Computed values

Q: What does r²SCAN+U give for Rb3Na2UF9 (#164)?
A: The sizes of spin moments (with spin-orbit coupling, U) is 1.57 μB and the net spin moment (with spin-orbit coupling) is 1.91 μB per formula unit.

Task: estimate the r²SCAN result for Ti2W2Mn (I4/mmm).
Answer: sizes of spin moments (with spin-orbit coupling, Ti) 0.48 μB, sizes of spin moments (with spin-orbit coupling, Mn) 3.04 μB and net spin moment (with spin-orbit coupling) 1.81 μB per formula unit

Task: estimate the r²SCAN+U result for CsSrNpBr6 (P-31c).
Answer: sizes of spin moments (with spin-orbit coupling, Np) 3.65 μB and net spin moment (with spin-orbit coupling) 3.88 μB per formula unit

Q: What does r²SCAN give for MnAu3Zn4 (#12)?
A: The sizes of spin moments (with spin-orbit coupling, Mn) is 3.95 μB.

Task: estimate the r²SCAN+U result for TlCeMo2O8 (#164).
Answer: sizes of spin moments (with spin-orbit coupling, Ce) 0.94 μB and net spin moment (with spin-orbit coupling) 0.99 μB per formula unit

Q: What does r²SCAN+rVV10 give for Rb4VTe4 (#137)?
A: The sizes of spin moments (with spin-orbit coupling, V) is 1.21 μB and the net spin moment (with spin-orbit coupling) is 1.02 μB per formula unit.

Q: What does r²SCAN+rVV10 give for KCmGeSe4 (P21)?
A: The sizes of spin moments (with spin-orbit coupling, Cm) is 6.62 μB.

Q: What does r²SCAN give for KIrAsO6 (#149)?
A: The sizes of spin moments (with spin-orbit coupling, Ir) is 0.93 μB and the sizes of spin moments (with spin-orbit coupling, O) is 0.16 μB.

Task: estimate the r²SCAN+U+rVV10 result for CuAuF5 (#15).
Answer: sizes of spin moments (with spin-orbit coupling, Cu) 0.79 μB

Task: estimate the r²SCAN+U result for Cu5Zn4Te3O18 (#15).
Answer: sizes of spin moments (with spin-orbit coupling, Cu) 0.71 μB

Q: What does r²SCAN give for Ce3ThPu2P6 (#12)?
A: The sizes of spin moments (with spin-orbit coupling, Ce) is 0.83 μB and the sizes of spin moments (with spin-orbit coupling, Pu) is 4.54 μB.

Q: What does r²SCAN give for CoNi2PtN (P4/mmm)?
A: The sizes of spin moments (with spin-orbit coupling, Co) is 1.78 μB, the sizes of spin moments (with spin-orbit coupling, Ni) is 0.51 μB, the sizes of spin moments (with spin-orbit coupling, Pt) is 0.30 μB and the net spin moment (with spin-orbit coupling) is 3.20 μB per formula unit.